r²SCAN+rVV10 gives Hg2Cd3SeS4 (I-4m2) a bulk modulus B_0 of 59 GPa.
r²SCAN+rVV10 predicts that K2Nb3Br9 (C2/m) has a cell volume per atom of 28.9 Å³/atom.
RPA, on RPBE's structures gives the (100) face of rock-salt zirconium(III) nitride (Fm-3m) (sites: 2) an adsorption energy of CO in the random phase approximation of -0.57 eV.
band alignment (HSE06, as a correction to r²SCAN) gives the (010) face of Tb(SeO3)Cl (Pnma) a minimum band offset relative to cubic SiC at the most stable surface (HSE06) of 1.80 eV.
r²SCAN+rVV10 predicts that Li3MgPt2 (Pmm2) has a cell volume per atom of 14.3 Å³/atom.
r²SCAN with independent particles and HSE06's gap, at 589 nm predicts that K2CaH4 (I4/mmm) (gap: HSE06, wavelength: 589, thickness: 500) has a refractive index n at 589 nm (below the direct band gap) of 1.66 and a Δn at 589 nm (for hν < direct E_g) of 0.016.
r²SCAN+rVV10 predicts that Hg4Te3S (P-4m2) has a density ρ of 7.82 g/cm³, an E_compound − E_competing phases of 30 meV per atom, an E_coh per atom of 1.82 eV per atom and an electronic density of states at the Fermi level N(E_F) of 0.01 per eV per atom.
r²SCAN+rVV10 predicts that InGaS3 (Cmc21) has a density ρ of 4.18 g/cm³, an E_compound − E_competing phases of -9 meV per atom and an E_coh per atom of 3.77 eV per atom.
r2SCAN meta-GGA predicts that johnbaumite (Ca5(AsO4)3(OH)) (P6_3) has a density ρ of 3.67 g/cm³, an E_compound − E_competing phases of -32 meV per atom and an E_coh per atom of 5.12 eV per atom. In experiments on Ca5(AsO4)3(OH) (apatite, P63/m), the density is 3.681 g/cm³ (X-ray density, from lattice parameters).
r²SCAN+rVV10 gives Tl2CdGeTe4 (I-42m) a density ρ of 7.24 g/cm³, an E_compound − E_competing phases of -14 meV per atom and an E_coh per atom of 2.84 eV per atom.
a search for hops corrected in HSE06 (with a learned potential, which alone relaxed some or all structures) predicts that Ga2HfO5 (Cmcm) (remark: here with no correction for the supercell's size) has a HSE06-calculated migration energy E_m of Cu_i along the easiest route of 0.672 eV.
HSE06+D3 predicts that AgAlP2Se6 (C2) has a theoretical lowest direct bandgap of 2.43 eV, a theoretical energy gap including spin-orbit interaction of 2.04 eV, a density ρ of 5.01 g/cm³ and an E_compound − E_competing phases of -63 meV per atom. Measurements on AgAlP2Se6 (monoclinic) find a band gap of 2.42 eV.
r²SCAN+U+rVV10 gives NiTc3O8 (R-3m) a maximum local magnetic moment of 1.63 μ_B, a μ_0M_s of 0.00 T, an absolute value of the spin polarization at E_F of 0.00 % and an E(lowest non-FM order) − E(FM) of -21 meV per magnetic atom.
derived from a search for surface states (r²SCAN+rVV10) predicts that CuAu-ordered GaAlAs2 (P-4m2) (remark: may differ on a face or cut of like energy) has a fraction of the bulk semilocal band gap retained at the surface of 81 %.
r2SCAN meta-GGA predicts that Cs2RuO4 (Pnma) has a bulk modulus B_0 of 23 GPa.
DFT (PBEsol) gives B20 CoSi (P213) a density ρ of 6.85 g/cm³, an E_compound − E_competing phases of -147 meV per atom and an electronic density of states at the Fermi level N(E_F) of 0.16 per eV per atom. Experiment gives CoSi (P213) a density of 6.6 g/cm³ (cubic).
r2SCAN meta-GGA gives the (001) face of CaLa3O4Se3 (Amm2) a surface energy of 0.65 J/m².
r2SCAN meta-GGA gives Li4Cu3Mn3Sb2O16 (Cm) (remark: the magnetic order is undecided) a maximum local magnetic moment of 2.52 μ_B, a μ_0M_s of 0.00 T and an E(lowest non-FM order) − E(FM) of -20 meV per magnetic atom.
r²SCAN+U predicts that perovskite sodium iron trifluoride has a density ρ of 3.72 g/cm³ and an E_compound − E_competing phases of -2 meV per atom.
r²SCAN+U predicts that K2MnO4 (dipotassium manganate) (Pnma) has a shear modulus μ of 14 GPa and an elastic modulus (E) of 36 GPa.
r2SCAN meta-GGA predicts that the (310) face of Ti5O (C2/c) has a surface energy of 2.27 J/m².
r2SCAN meta-GGA predicts that K2Pd2Sb (R-3m) has a density ρ of 3.62 g/cm³, an E_compound − E_competing phases of 47 meV per atom, an E_coh per atom of 2.88 eV per atom and an electronic density of states at the Fermi level N(E_F) of 0.60 per eV per atom.
r2SCAN meta-GGA predicts that W15Rh48Cu (Fmm2) has a shear modulus μ of 145 GPa and an elastic modulus (E) of 377 GPa.
HSE06 hybrid DFT gives Y16NiRu15O48 (P-1) a theoretical band gap of 0.34 eV.
r2SCAN meta-GGA gives Sc8Zr24Si (P4/mmm) (non-spin-polarized) an E_f of 0.05 eV per atom.
r2SCAN meta-GGA predicts that Na8TbPaMo8O32 (I-4) has a bulk modulus B_0 of 47 GPa.
r²SCAN+rVV10 gives Al4SnC4 (P6_3mc) an E_f of 0.03 eV per atom.
r2SCAN meta-GGA predicts that HfBi2 (Pnnm) has a cell volume per atom of 26.9 Å³/atom.
G₀W₀@r²SCAN predicts that magnesite (MgCO3) (R-3c) has a smallest direct bandgap in single-shot GW (G₀W₀) with spin–orbit effects of 9.59 eV and a theoretical difference between the direct and fundamental band gaps (G0W0+SOC) of 0.43 eV.
r2SCAN meta-GGA gives Li2Ga3SbO8 (R-3m) a net spin moment of 0.00 μB/atom.
r²SCAN+rVV10 gives Ba2PBr (R-3m) a density ρ of 4.34 g/cm³, an E_compound − E_competing phases of -64 meV per atom and an E_coh per atom of 4.22 eV per atom. As measured, it has a density of 4.33 g/cm³ (anti-α-NaFeO2 type).
r²SCAN+rVV10, against HSE06's band edges gives a silver-for-magnesium substitution (Ag_Mg) in Mg3CdSe4 (P-43m) an energy of the defect's acceptor level (E_VBM = 0) of 1.33 eV and a deepest defect level measured from the nearest band edge of 1.33 eV.